| Compound | System | Method | Remark | Result |
|---|---|---|---|---|
| m-ZrO2 (P21/c) with 3.12% N and 3.12% F on the anion sublattice | stress-free, Zr32O60N2F2 cell | r2SCAN+rVV10 | - | mean net Bader charge of N -1.70 e |
| a-Ga-Zn-O (cation ratio Ga:Zn = 5:1) | Ga atom (bonded to 4 O; 3.98 Å from the defect) at interstitial H (charge -1; as a hydroxyl; nearest metals Ga at 2.3 Å, Ga at 2.5 Å, Ga at 2.6 Å, Zn at 2.7 Å and Ga at 2.9 Å) | HSE06 on r2SCAN geometries | such values missed their lab check; a learned potential made the glass; metals trap two of the electrons; the sign means little, as η is near 1 | C_Q (e²qQ/h) of ⁷¹Ga -14.6 MHz |
| dangling O bond (O bonded to only one Al) near the amorphous Al2O3/single-layer MoS2 interface | 0.9 Å into the amorphous Al2O3 from interface 2, total charge 0, reaction: O-H + H′2 → O-H′ + HH′ | r2SCAN+rVV10 | one path at one site in one model; not checked against measurements | initial-state energy relative to the isolated neutral passivated site and gas-phase H2 0.03 eV; energy at the top of the reaction barrier, taking the isolated uncharged passivated site plus H2 in vacuum as zero 1.81 eV; FS energy vs. lone neutral passivated center and H2(g) 0.03 eV |
| F-terminated amorphous HfO2 (6.7 F nm⁻²) | C atom (bonded to 3 H and Al; C-Al 1.97 Å) of intact adsorbed AlMe2Cl, coverage 0.84 per nm² | r2SCAN on r2SCAN+rVV10 geometries | one small patch, and a learned potential made the glass; the surface is metastable, as it has a lower form | net Bader charge of the carbon atom in the ground state -0.77 e; Bader charge on C in the core-hole state, including the charge of the hole -1.38 e; change in adsorbate Bader electron population from the ground state to the core-hole state (overestimates electron transfer) 0.11 |
| Rh(CH2CHCH2)(CO) on Al/Rh-terminated RhAl(110) with 4.9 preadsorbed AlCl per nm² | 1.01 nm² cell | RPBE//rev-vdW-DF2 | the same calculation in rev-vdW-DF2 missed its lab check on clean surfaces; an adsorbed state may be short-lived | formation energy ΔEf with respect to solid rhodium and gaseous CH4, H2O and H2 4.87 eV; adsorption energy penalty vs. the clean surface (positive = weaker binding) 0.33 eV |
| Si(100)-(2×1), with one OH and one H on each dimer, and every OH on the same side of the row | recoil ejection of Si from the surface, kick along the outward normal to the Si atom, which has 4 Si-Si bonds to the surface and lies 3.26 Å below the highest atom, 1.18 nm² cell at 0 K | RPBE on r2SCAN geometries | the same calculation in r2SCAN missed its lab check on differences between elements' cohesive energies | rigid dissociation energy for loss of neutral Si (no atoms relaxed) 8.24 eV |
| gaseous RuOI2 | name: diiodooxoruthenium | G0W0@ωB97X-D3(BJ)//ωB97X-D3(BJ) | not checked against measurements; a ground state's spin is unsure | IE of occupied level 7, numbered from the top with degenerate levels merged 11.4 eV; IE of occupied level 8, numbered from the top with degenerate levels merged 12.1 eV; IE of occupied level 9, numbered from the top with degenerate levels merged 15.5 eV; IE of occupied level 10, numbered from the top with degenerate levels merged 16.0 eV; IE of occupied level 11, numbered from the top with degenerate levels merged 21.2 eV; IE of occupied level 12, numbered from the top with degenerate levels merged 30.2 eV |
| hydroxylated α-Al2O3(0001), with 15.3 bridging OH per nm² | band of the bend of OH bonded to Hf (one mode per cell) at the reacting site after the step O-H* + O-Hf(OH)3* → (O)2Hf(OH)2* + H2O (earlier: HfCl4 binds at O-H and loses Cl as HCl, then H2O replaces the grafted group's Cl with OH, releasing HCl (three times)), 1.4 nm² cell | PBEsol | such values missed their lab check in r2SCAN+rVV10; the product may have lower forms | harmonic frequency 429 cm^-1 |